Simulation summary

formula; space group; functional; remark; highest Γ-point phonon frequency [1/cm]
C10CdMn2O10; P-1, no. 2; rVV10; without LO-TO splitting; 2040
Ta2Ru4NiIr; P4/mmm, no. 123; SevenNet-0 (machine-learned potential); without LO-TO splitting; 200